First-principles data

Crystal	Space group	System	Functional	Remark	Result	measured
InAlO3	C2/m	(100) surface, 19.2 Å film	DFT-LDA	-	ionization potential 6.96 eV	-
MgLiP	P-62m	(10-10) slab, 17.0-Å-thick slab	RPBE	-	EA 3.19 eV	-
Sn12Si7Ge	Pm	-	r²SCAN	-	E_form 0.13 eV per atom	-
AlGa3N4	Cm	(010) slab, 8.0-Å-thick slab	HSE06@PBE	-	EA 3.58 eV	-
SnSi5Ge3C3	Pm	-	GGA-PBEsol	-	DOS near E_F (about ±0.4 eV) 0.101 states/eV per atom; Voigt–Reuss–Hill shear modulus 61.05 GPa; Hill-averaged Young's modulus 153.0 GPa; frequency of the highest optical mode at Γ in the computed cell 789.8 cm⁻¹	-
Li2AgSb	Cmcm	point defect Bi_Sb, 1-in-8 replacement	GGA-PBEsol	doubtful: it includes the strain energy of another functional's geometry	substitution energy 0.32 eV	-
Sn2SSe	R-3m	(11-20) slab, 4.1-Å-thick slab	GGA-PBE	-	EA 3.59 eV	-
Sn2SiGeO8	Immm	neutral O vacancy (next to 1 Ge, 1 Si and 1 Sn), 24-atom cell	HSE06@PBE	-	calculated largest energy gap near the Fermi level 2.820 eV; calculated HOMO-LUMO gap 2.820 eV	-
Fe3Co2Ni	P2/m	-	BLYP	-	net magnetization 2.03 μB per atom	-
InGaSe2	P3m1	isolated sheet, 4-layer-thick film	PBE+D3(BJ)	-	cleaving energy 0.31 J/m²	-
WSSe	R3m	isolated sheet, 3-layer-thick film	r²SCAN	doubtful	EA 5.51 eV	-
Na3LiH4	Pm-3m	-	PBEsol+D3(BJ)	-	average ε_∞ 3.441	-
2H-SiGe	-	(10-10) slab, 13.5 Å film with H-terminated surfaces	GLLB-SC	-	calculated minimum direct band gap 1.162 eV	-
Cu	Fm-3m	(110) surface, 8.9 Å film	PBEsol+D3(BJ)	-	work function 4.46 eV	work function = 4.5 eV (single crystal, (110) face, angle-resolved photoemission)
AlSb	I-4m2	-	MACE-MPA-0 (machine-learned potential)	-	frequency of the highest optical mode at Γ in the computed cell 288.4 cm⁻¹	-
Ni2AsI	P-6m2	(11-20) slab, 3.7-Å-thick slab	GGA-PBE	-	work function 4.61 eV	-